Calculated properties

formula & case & functional & remark & ¹⁷O QCC (C_Q) [MHz] \\
\hline
amorphous In-Ga oxide (In:Ga = 2:1) & O atom (bonded to 2 In and 1 Ga; 3.38 Å from the defect) at an O vacancy with one H 2.8 Å away (charge -1; as H on metal; the missing O was bonded to 2 In and 2 Ga; the metals nearest to the vacant site are In at 1.8 Å, Ga at 1.9 Å, In at 2.2 Å, Ga at 2.5 Å and Ga at 3.6 Å) & HSE06 on r2SCAN geometries & such values missed their lab check; a learned potential made the glass; metals trap two of the electrons, and in HSE06 such forms are almost never as stable as charge +1; includes a lasting rearrangement of the glass & 4.85 \\